Within OFR2, the (11-20) surface of rhombohedral Ni<sub>3</sub>Si<sub>4</sub> in R-3m (9.0 Å thick film) (remark: doubtful: it includes the strain energy of another functional's geometry) is found to have a surface energy of 1.76 J/m2. The (100) surface of orthorhombic SnAg<sub>2</sub>S<sub>2</sub>Te in Cmc2<sub>1</sub> (6.1 Å thick film) was studied in r2SCAN+rVV10+SOC (remark: doubtful: it includes the strain energy of another functional's geometry), where its surface energy equals 0.31 J/m2. The (001) surface of triclinic Ga<sub>2</sub>Au<sub>8</sub>Sc in P-1 (14.8 Å thick film) was studied in MACE-MPA-0 (machine-learned potential), where its surface energy equals 0.58 J/m2. The (11-20) surface of rhombohedral Sc<sub>2</sub>MgSe in R-3m (5.4 Å thick film) was studied in DFT-PBEsol, where its surface energy equals 1.05 J/m2. The (100) surface of tetragonal Ni<sub>4</sub>Pt<sub>4</sub>Fe in I4/mmm (7.8 Å thick film) was studied in DFT-HSE06 (remark: doubtful: it includes the strain energy of another functional's geometry), where its surface energy equals 2.05 J/m2. Within DFT-PBEsol, the (11-20) surface of Sc4PtCu2Al in R-3m (4.6 Å film) is found to have a surface energy of 1.39 J/m2. The (001) surface of orthorhombic ZnCu<sub>6</sub>Pt<sub>5</sub> in Immm (11.4 Å thick film) was studied in PET-OMat-S (machine-learned potential), where its surface energy equals 1.70 J/m2. The (001) surface of monoclinic Ag<sub>5</sub>Pd<sub>2</sub> in C2/c (7.3 Å thick film) was studied in PET-OMat-S (machine-learned potential), where its surface energy equals 1.09 J/m2.